| formula | symmetry | method | result |
|---|---|---|---|
| B3 Hf1 Ti1 | Cmcm | r2SCAN | interband ε2 (0.5 eV) 33; interband ε2 (0.75 eV) 21; interband ε2 (1 eV) 26; interband ε2 (1.25 eV) 25; interband ε2 (1.5 eV) 21; interband ε2 (2 eV) 21 |
| Ca3 Ga1 Zn1 | Cmcm | r2SCAN | resistivity times mean free path along worst axis 20.2 ×10⁻¹⁶ Ω m² |
| Al7 Ga4 Mg3 | C2/m | r2SCAN | permittivity at 633 nm (ε1) -17; permittivity at 633 nm (ε2) 38 |
| CaAg2SiTe4 | I222 | r²SCAN+rVV10 | permittivity at 633 nm (ε1) 13; permittivity at 633 nm (ε2) 3.4 |
| delafossite CuInO2 | R-3m | r2SCAN | hole mass (in the ab plane) 2.0 m_e; hole mass (along c) 11 m_e |
| Sr3Ni3Ga4 | R3m | r2SCAN | formation energy -0.47 eV/atom |
| Ba2 Cu1 O8 P2 | C2/m | r2SCAN | elastic constant (C11) 115 GPa; elastic constant (C12) 50.6 GPa; elastic constant (C13) 39.4 GPa; elastic constant (C22) 175 GPa; elastic constant (C23) 27.9 GPa; elastic constant (C33) 99.7 GPa |
| Hf1 I1 N1 | Pmmn | r2SCAN | r2SCAN gap without the coupling 2.07 eV |
| Au1 Pd2 Sr1 | R-3m | r2SCAN | elastic constant (C11) 151 GPa; elastic constant (C12) 75.4 GPa; elastic constant (C13) 69.5 GPa; elastic constant (C33) 178 GPa; elastic constant (C44) 33.5 GPa; elastic constant (C14) 8.2 GPa |
| C1 Zn1 Zr3 | Cmmm | r2SCAN | field gradient Vzz (C) 0.18 ×10²¹ V/m²; field gradient's asymmetry (C) 0.76 |
| Ag8 Ca1 In4 | I4/mmm | r2SCAN | colour CIELAB (L*) 89; colour CIELAB (a*) 1; colour CIELAB (b*) 6; colour CIELAB (C*) 6 |
| Ag3 La1 P2 S8 | C2/c | r²SCAN shifted to the HSE06 gap | onset of direct absorption at 1 per μm 3.23 eV; computed onset above band gap 0.19 eV; onset of direct absorption at 10 per μm 3.82 eV; direct absorption at 589 nm 0.00 per μm; efficiency of an ideal solar cell 0.5 μm thick by direct absorption 2.5 % |